compound	space group	system	functional	surface energy per unit area [J/m^2]
Sc3As2Te(01-13)	P-3m1	-	DFT-PBEsol	0.79
BaAg2(O2)Br2	I4/mmm	(001) surface	r2SCAN+rVV10	0.27
Fe3Ni intermetallic	R-3m	(21-31) slab	DFT (r2SCAN)	2.58
CsYZnTe3 (cesium yttrium zinc telluride)	Cmcm	(130) slab	DFT (r2SCAN)	0.26
Pb3MoO6 (lead molybdenum oxide)	Cmc21	(100) slab	DFT (r2SCAN)	0.20
LaAgTi2O6 (lanthanum silver titanium oxide)	R3	(01-15) slab	DFT (r2SCAN)	1.06
ErHg2 intermetallic	P6/mmm	(11-22) slab	DFT (r2SCAN)	0.90
Zn2P2S(001)	I-4m2	-	DFT (r2SCAN)	0.68
Sn2SbO6(110)	P42/mnm	-	DFT (r2SCAN)	0.61
Cu2ZnGaSi2P3S3(10-10)	P31	-	r2SCAN+rVV10	0.90
WSbI(21-30)	P63mc	-	r2SCAN+rVV10	0.38
half-Heusler ZrCoSb(100)	-	no spin	DFT (r2SCAN)	2.02